DFT results

[optB88-vdW//rev-vdW-DF2] Ir(CH2CHCH2)2* + O* → Ir(CH2CHCH2)(CH2CCH2)* + OH* step on the (111) surface of Ir (remark: the same calculation in rev-vdW-DF2 missed its lab check): activation energy relative to the separately adsorbed reactants = 1.23 eV
[rev-vdW-DF2] the reaction Rh(EtCp)(cod)* + H* → Rh(cod)* + EtCpH* on Rh(100), EtCpH: 1-ethylcyclopentadiene, cod: 1,5-cyclooctadiene (remark: this method missed its lab check; an adsorbed state has a lower form, perhaps behind a barrier; the program warned about an electronic state; only an estimate, as no saddle converged): activation energy relative to the separately adsorbed reactants = 0.92 eV